[r2SCAN+rVV10 on rev-vdW-DF2 geometries] clean copper (111) surface, ordered monolayer of the alcohol C18H38O (R-OH → RO* + ½ H2, R = octadecyl), 3.64 molecules per nm², 1 per cell (remark: this kind of calculation missed its lab check; such changes were mostly too negative): work function shift ΔΦ on coating = -1.55 eV
[DFT-PBEsol] hydroxylated α-Al2O3(0001) slab bearing 15.3 bridging OH per square nanometer of surface, band of the bend of OH bonded to two Al (one mode per cell) at the reacting site after the step O-HfCl3* + H2O → O-HfCl2(OH)* + HCl (earlier: HfCl4 binds at O-H and loses Cl as HCl), 1.4 nm² cell (remark: such values missed their lab check in r2SCAN+rVV10; the product may have lower forms): harmonic wavenumber = 969 cm^-1
[DFT (r2SCAN)] indium gallium oxide (amorphous, 3 In per 1 Ga), O atom (bonded to 3 In and 1 Ga; 3.18 Å from the defect) at an O vacancy (charge 0; the missing O was bonded to 3 In and 1 Ga; nearest metals Ga at 1.6 Å, In at 1.9 Å, In at 2.4 Å, In at 2.5 Å and In at 3.7 Å) (remark: not checked against measurements; a learned potential made the glass; with the core hole its sign may differ): initial-state chemical shift of the O 1s binding energy from its mean in the defect-free film = -0.17 eV, O 1s binding energy shift in the initial-state approximation, relative to the same atom without the defect = 0.07 eV
[r2SCAN+rVV10] α-cristobalite SiO2(101) with 4.9 NH2 per nm², band of the Si-N stretch of NH bonded to Hf and Si (mixed with the motion of the slab's own bonds; bend of NH bonded to Hf and Si; one mode per cell) at the reacting site after the step N-H* + Hf(NEtMe)4 → N-Hf(NEtMe)3* + HNEtMe, 1.6 nm² cell (remark: one of several forms of this termination; the product may have lower forms): average length of the stretching bonds = 1.690 angstrom, k∥ (Cartesian, interatomic, along the bond) = 22.1 eV/Å², contrib. of named motion to band = 39 %
[hybrid DFT (HSE06)] bixbyite In2O3 in Ia-3, Fe on In's site, charge 0, spin 5/2, on the In site with 6 O at a mean 2.19 Å, about C2 symmetry, nucleus: Fe with 6 O at 2.02 to 2.16 Å, part of the defect and with the most spin (remark: transition-metal guests' couplings missed their lab check; the orbital term is left out, and may be large): principal value of A(⁵⁷Fe) closest to zero = -20.9 MHz, ⁵⁷Fe hyperfine principal value of intermediate magnitude = -21.0 MHz, largest-magnitude principal value of the ⁵⁷Fe hyperfine tensor = -21.1 MHz, core contribution to A_iso(⁵⁷Fe) = -30.1 MHz
[harmonic transition-state theory on r2SCAN+rVV10//rev-vdW-DF2] the reaction CH2OH* → CH2* + OH* on Si-terminated TaSi2(10-12) (remark: the same calculation in rev-vdW-DF2 missed its lab check on barriers; the surface itself rearranges): log10 of the reverse rate constant in s⁻¹ at 300 °C, per site at unit coverages = -5.8
[r2SCAN ΔSCF] low-density a-InGaZnO4 (ρ = 4.75 g/cm³), O atom (neighbours Ga at 1.88 Å (which has 4 O), In at 2.12 Å (5 O), In at 2.20 Å (5 O), In at 2.51 Å (5 O); 2.2 Å from the defect) at an O vacancy holding one H (charge +1; as H on metal; the missing O was bonded to 2 In and 1 Ga; nearest metals Ga at 1.8 Å, In at 2.3 Å, In at 2.4 Å, Ga at 3.3 Å and Zn at 3.4 Å) (remark: not checked against measurements; a learned potential made the glass; without the cell's charged background, about 0.2 eV higher per unit of positive charge): XPS chemical shift ΔEb of the O 1s level relative to its mean in the defect-free film = 0.64 eV
[ωB97M-V//PBE0-D3(BJ)] gaseous CoCp(CO)(thf), thf: tetrahydrofuran (remark: a ground state's spin is unsure): open-shell broken-symmetry singlet energy relative to the triplet = 31.9 kJ mol⁻¹
[r2SCAN+rVV10] HfO2 (amorphous, 6.7 surface OH per nm²), surface Hf atom (bonded to 6 O, and to F of the adsorbate; 3.1 Å below the adsorbate-free surface's top heavy atom) beside intact adsorbed WF6, coverage 0.84 per nm² (remark: one small patch, and a learned potential made the glass; partly dissociated, with a bond stretched by over 18%; a bond of the surface opens): d_min(Hf–O) = 2.04 angstrom, maximum Hf–O bond length = 2.26 angstrom, d(Hf–F_ads) = 2.13 angstrom
[DFT-PBEsol] Co_4 cluster on the clean RuO2(110) surface, unreacted with the surface (remark: the same calculation in r2SCAN+rVV10 missed its lab check; the slab's magnetism may be an artefact): energy of the heaped or upright form less the flat-lying form = 0.58 eV
[PBE0-D3(BJ)/SMD//B3LYP-D4] aqueous-phase oxidation of SiH2(OH)-Ge(SiH3)3 (a model cluster for SiGe) with H2O2 at the Si-Ge bond, 3 further explicit waters, etchant at 1 mol/L, multistep oxidation (remark: this method missed its lab check): free energy of the pre-reaction complex with respect to the isolated reactants at 25 °C = 17.5 kJ mol⁻¹, Gibbs free energy at 25 °C of adduct intermediate Int1 referenced to the infinitely separated reactants = 72.3 kJ mol⁻¹, Gibbs free energy of the second intermediate (adduct) relative to the separated reactants at 25 °C = 39.5 kJ mol⁻¹, Gibbs energy of the third transition state relative to the separated reactants (Ge-O forms, Si-Ge breaks, O-O breaks and 2 H transfers, 25 °C) = 77.9 kJ/mol, free energy of the product complex with respect to the isolated reactants at 25 °C = -398.5 kJ mol⁻¹
[ωB97X-D3(BJ)] gaseous CH3N(CH3)Si(CH3)2SiH3: magnitude of the dipole moment = 1.20 D
[CCSD(T)//PBE0-D3(BJ)] gas-phase reaction YCl2(OEt) → YCl2 + OEt (remark: not checked against measurements): BDE at 298 K = 498.6 kJ mol⁻¹
[scalar-relativistic r2SCAN] an isolated pair of neutral Ga and Cs atoms, lowest electronic state found: highest occupied molecular orbital energy at a separation of 0.7 Å = -3.10 eV, highest occupied molecular orbital energy at a separation of 0.8 Å = -3.17 eV, highest occupied molecular orbital energy at a separation of 0.9 Å = -3.20 eV, highest occupied molecular orbital energy at a separation of 1 Å = -3.30 eV, highest occupied molecular orbital energy at a separation of 1.1 Å = -3.39 eV, highest occupied molecular orbital energy at a separation of 1.2 Å = -3.44 eV
[DFT (LDA)] 6.25 cat.% Al + 6.25 cat.% Y co-doped tetragonal Hf0.5Zr0.5O2 (P42/nmc) with compensating O vacancies on 3.12% of O sites, stress-free, one quasi-random Hf14Zr14Al2Y2O62 cell (remark: not checked against measurements; the tetragonal cell is distorted, and is tetragonal only on average): mean high-frequency relative permittivity = 5.12
[hybrid DFT (HSE06)] Al2O3 layer on the (0001) surface of Al0.25Ga0.75N, Ga atom (bonded to 3 N at 2.02 to 2.04 Å and 1 Al at 2.61 Å; 1.5 Å from the defect's centre; 0.7 Å into the Al0.25Ga0.75N from the interface at the Ga face (0001) of Al0.25Ga0.75N) at an O vacancy (charge 0; 0.8 Å into the amorphous Al2O3 from the interface at the Ga face (0001) of Al0.25Ga0.75N) in a stack (remark: one small model of the interface; the glass has partly ordered): q_Ga (IAO, ground state) = 0.48 e
[ωB97X-D3(BJ)] gaseous Pt(acac)⁻, triplet, anion of: (acetylacetonato)platinum: Pt Hirshfeld charge = -0.40 e, Hirshfeld charge on the acac ligand = -0.60 e, Hirshfeld spin on Pt = 1.81, Hirshfeld spin population on the acetylacetonato ligand = 0.19
[scalar-relativistic Hartree-Fock] an isolated pair of neutral Xe and Au atoms, lowest electronic state found, head-on collision, by centre-of-mass energy (remark: not checked against measurements): classical turning point at 1 eV = 2.557 angstrom, classical turning point at 3 eV = 2.196 angstrom, classical turning point at 10 eV = 1.872 angstrom, classical turning point at 30 eV = 1.593 angstrom, classical turning point at 100 eV = 1.297 angstrom, classical turning point at 300 eV = 1.044 angstrom
[ωB97X-D3(BJ)] gaseous POF⁺, doublet, cation of: fluorooxophosphorus: E_ZPE = 0.156 eV
[DFT (r2SCAN)] a-In–Ga–Zn–O with cation ratio In:Ga:Zn = 3:1:1, O atom (bonded to 4 In; 3.54 Å from the defect) at an O vacancy holding two H (charge 0; as two H on metals; the missing O was bonded to 3 In; nearest metals In at 2.0 Å, In at 2.2 Å, In at 2.5 Å, Zn at 2.6 Å and In at 3.6 Å) (remark: not checked against measurements; a learned potential made the glass; with the core hole its sign may differ): initial-state chemical shift of the O 1s binding energy from its mean in the defect-free film = 0.48 eV, O 1s binding energy shift in the initial-state approximation, relative to the same atom without the defect = -0.02 eV
[transition-state theory on r2SCAN+rVV10 with RPBE's prefactor] isolated Ru adatom at the B-type step (triangular microfacet) on Ni(111) (remark: this method missed its lab check on barriers; the adatom is metastable, as it's lower once it enters or rearranges the surface): per-path rate constant for interlayer hopping down the step at 25 °C = 0.63 s⁻¹, per-path rate constant for interlayer hopping down the step at 100 °C = 200 s⁻¹, per-path rate constant for interlayer hopping down the step at 250 °C = 140000 s⁻¹, per-path rate constant for interlayer hopping down the step at 400 °C = 5.2e+06 s⁻¹
[r2SCAN+rVV10] amorphous SiOCN with 11% H (modelled as Si40O40N18C10H14), one NH3 molecule, at one cell's lowest site, centred 2.25 Å from the nearest atom of the undisturbed glass, closest contact H to O 2.10 Å, at rest (remark: the glass is a bond-switching model): 7th highest harmonic eigenfrequency of the guest with the glass immobilised = 410 cm^-1, 8th highest harmonic eigenfrequency of the guest with the glass immobilised = 330 cm^-1, 9th highest harmonic eigenfrequency of the guest with the glass immobilised = 160 cm^-1, 10th highest harmonic eigenfrequency of the guest with the glass immobilised = 120 cm^-1, 11th highest harmonic eigenfrequency of the guest with the glass immobilised = 100 cm^-1
[r2SCAN+rVV10] bare TiN(100), reaction ethanedithiol → C2H5S2* + H* (by S-H scission, with the H going to the surface's N; ethanedithiol = 1,2-ethanedithiol), 1.16 nm² cell (remark: not checked against measurements): reaction energy with the products still adsorbed, referenced to the separated reactants = -1.53 eV
[ωB97M-V//ωB97X-D3(BJ)] gaseous SiHClBr, name: bromochlorosilyl radical: energy change on structural relaxation of the cation after vertical ionization = -1.11 eV, energy of the optimised anion relative to the vertically formed anion = -0.89 eV
[DFT (r2SCAN)] Σ9 (114)[1-10] symmetric tilt grain boundary in rock-salt HfN (remark: not checked against measurements): work of separation from the relaxed surface energies of the pristine crystal = 2.46 J/m², single-crystal cleavage work parallel to the boundary planes = 4.25 J/m²
[RPBE on rescaled rev-vdW-DF2 geometries] substitutional Ni at the Co site 0.1 Å below the Co/Si-terminated CoSi(100) surface (remark: the same calculation in rev-vdW-DF2 missed its lab check on pure metals): energy change on moving the impurity to this site from an equivalent site 4.3 Å below the surface = -0.36 eV
[HSE06 on r2SCAN+rVV10 geometries] Ti-substituted Hf0.5Zr0.5O2 with the tetragonal P42/nmc structure and an Ti cation fraction of 6.25%, clamped to the polar phase's (001) plane at -1% biaxial strain, in its own lowest orientation, one quasi-random Hf15Zr15Ti2O64 cell (remark: not checked against measurements): calculated energy band gap (counting any defect levels) = 5.2 eV
[PBE0-D3(BJ)//ωB97X-D3(BJ)] the gas-phase dissociation SiFBr2 → SiFBr + Br (remark: not checked against measurements): bond dissociation energy at 0 K = 2.27 eV
[PBEsol ΔSCF on r2SCAN geometries] HfZrO4 in Pc, Ga on Hf's site next to a vacancy of O, polar orthorhombic phase, Hf and Zr in alternate (001) planes, charge +1, on the O site with 2 Hf at 2.04 to 2.14 Å and 1 Zr at 2.17 Å, atom: Ga with 6 O at 1.89 to 2.46 Å, part of the defect (remark: such values missed their lab check, which had only other elements): Ga 2p core-level shift with respect to Ga_Hf in the -1 charge state = 0.29 eV
[rev-vdW-DF2 with spin-orbit coupling] 3-layer H-MoTe2 slab in the AbA/CaC/AbA configuration, sites lettered from the bottom, anions in capitals, doped by two symmetric gates, carriers at 300 K, atoms held fixed (remark: not checked against measurements): n_1/n_tot (layers numbered from the bottom) at electron doping n_tot = 1×10¹³ cm⁻² = 0.23, n_2/n_tot (layers numbered from the bottom) at electron doping n_tot = 1×10¹³ cm⁻² = 0.53, n_3/n_tot (layers numbered from the bottom) at electron doping n_tot = 1×10¹³ cm⁻² = 0.23, n_1/n_tot (layers numbered from the bottom) at electron doping n_tot = 3×10¹³ cm⁻² = 0.26, n_2/n_tot (layers numbered from the bottom) at electron doping n_tot = 3×10¹³ cm⁻² = 0.48, n_3/n_tot (layers numbered from the bottom) at electron doping n_tot = 3×10¹³ cm⁻² = 0.26
[optB88-vdW//rev-vdW-DF2] formation of surface-bound C6H6 and O from adsorbed cyclo[CH(O)CHCHCHCHCH] on Mo(111) (remark: the same calculation in rev-vdW-DF2 missed its lab check): Ea from the adsorbed reactant = 0.23 eV
[DFT-PBEsol] Ti-substituted HfO2 with the tetragonal P42/nmc structure and an Ti cation fraction of 6.25%, clamped to the polar phase's (111) plane at -2% biaxial strain, in its own lowest orientation, one quasi-random Hf30Ti2O64 cell (remark: not checked against measurements; the tetragonal cell is distorted, and is tetragonal only on average): mean high-frequency relative permittivity = 5.11